Computed values

Compound  Space group  Case  Method  Result
vacancy-ordered double perovskite Cs2SnBr6  Fm-3m  -  DFT-LDA  calculated direct gap E_g,dir 0.640 eV
BiGa2N3  P3m1  -  GGA-PBE  density ρ 7.446 g cm⁻³; mean nearest-neighbor separation 2.041 Å; unit cell dimension a 3.328 Å; cell length c 9.079 Å; average Bi-site bond length (4 nearest neighbors) 2.393 Å
B20 ruthenium monosilicide  -  -  MACE-MPA-0 (machine-learned potential)  polycrystalline longitudinal sound velocity 6.546 km/s; aggregate shear-wave velocity V_S 3.766 km/s; elastic Debye temperature θ_D 527.5 K
orthorhombic TlBiCl4  Cmmm, orthorhombic  -  GW (G0W0@PBE)  calculated electronic band gap 3.08 eV
monoclinic TeMoO6  Pm, monoclinic  -  rVV10  E_form -1.36 eV atom⁻¹
tetragonal Cs2BaSnI6  P4/m, tetragonal  -  HSE06@PBE  calculated direct gap E_g,dir 2.180 eV
trigonal InGaPSb  P3m1, trigonal  -2% biaxial strain parallel to (0001)  PET-MAD-S 1.6 (machine-learned potential)  cell volume per atom 26.6 Å3/atom
rhombohedral ScIn2GaO6  R3, rhombohedral  -  DFT-LDA  ⟨ε_∞⟩ 4.741; orientationally averaged refractive index in the long-wavelength limit 2.177; optical birefringence (extraordinary minus ordinary) -0.060